First-principles data

MnPdP (space group P4/nmm) by r2SCAN+rVV10 -> volumetric mass density 8.08 g/cm³, energy relative to competing phases 46 meV/atom, cohesion energy 4.34 eV/atom, density of states at the Fermi energy 0.32 per eV per atom
TaCrFe4Ge2 (space group R-3m, no. 166) by DFT-PBE -> volumetric mass density 10.16 g/cm³, energy relative to competing phases 51 meV/atom, cohesion energy 5.04 eV/atom, density of states at the Fermi energy 0.64 per eV per atom
Rb2SnSb2Se6 (space group P-3) by r2SCAN+rVV10 -> volumetric mass density 4.76 g/cm³, energy relative to competing phases 6 meV/atom, cohesion energy 3.17 eV/atom
Zn2Ni3MnO8 (space group R-3m, no. 166) by DFT-r2SCAN -> volumetric mass density 5.85 g/cm³, energy relative to competing phases 9 meV/atom, cohesion energy 4.56 eV/atom, density of states at the Fermi energy 0.30 per eV per atom
AcRu2Ga2 (space group I4/mmm, no. 139) by DFT-r2SCAN -> volumetric mass density 9.60 g/cm³, energy relative to competing phases 0 meV/atom, cohesion energy 4.81 eV/atom, density of states at the Fermi energy 0.71 per eV per atom
Li2ErBiTe4 (space group R-3m) by optB86b-vdW -> volumetric mass density 6.59 g/cm³
GdPd7 (space group Fm-3m) by DFT-r2SCAN -> volumetric mass density 11.64 g/cm³, energy relative to competing phases -7 meV/atom, cohesion energy 4.52 eV/atom, density of states at the Fermi energy 0.90 per eV per atom
FeMoO4 (space group P2/c, no. 13) by r2SCAN+U -> volumetric mass density 5.36 g/cm³, energy relative to competing phases 5 meV/atom [lab value: FeMoO4 (β (MnMoO4 type, monoclinic), C2/m): density 4.368 g/cm³ (X-ray density)]